Simulation summary

gaseous Mo(PH3)⁻, sextet, in loosely held pieces, anion of: (phosphine)molybdenum; ωB97X-D3(BJ); internuclear separation R(Mo–P): 4.329 Å